Computed values

At the RPBE ΔSCF on r2SCAN+rVV10 geometries level, a Ru atom (in C14H17Ru; bonded to 10 C) of the adsorbed product of the step Ru(EtCp)2 → C14H17Ru* + H* (Ru(EtCp)2 dissociates at a C-H bond of an ethyl's CH3) on clean Ru(0001) surface (adsorption density 0.99 nm⁻²) (remark: its lab check passed, but had no case like this; the product may have lower forms; a charge-transfer final state, so the main line may lie higher; less sure for a transition metal in a compound) shows a Ru 3d5/2 BE (vs. EF, one-point calibration to experiment) of 280.32 eV and a ΔBE(Ru 3d5/2) vs. the substrate peak of 0.32 eV. According to PBEsol ΔSCF on r2SCAN+rVV10 geometries, a surface Ru atom (bonded to 6 Al and 4 Ru, and to 2 C and Co of the adsorbate; 0.2 Å above the adsorbate-free surface's top heavy atom) beside intact adsorbed Co(CO)3(NO) on bare RuAl(110) surface (adsorption density 1.00 nm⁻²) (remark: its lab check passed, but had no case like this; its calibration, in a metal, may not carry over; at best metastable, as a reacted form is lower) has a Ru 3d5/2 BE (vs. EF, one-point calibration to experiment) of 279.28 eV. At the HSE06 ΔSCF on r2SCAN+rVV10 geometries level, a Ru atom (bonded to 4 O, and to 2 O of the surface) of intact adsorbed RuO4 on hydroxylated m-HfO2(-111) slab with 2.3 singly coordinated and 2.3 bridge-bonded OH groups per nm² of surface (adsorption density 0.76 nm⁻²) (remark: its lab check passed, but had no case like this; its calibration, in a metal, may not carry over; less sure, as electrons probably drifted into a level that the hole pulls down; functionals disagree widely; less sure for a transition metal in a compound) shows a Ru 3d5/2 core-electron binding energy (CEBE) from the adsorbate-free substrate's vacuum level on a scale anchored to one measured line of 293.09 eV.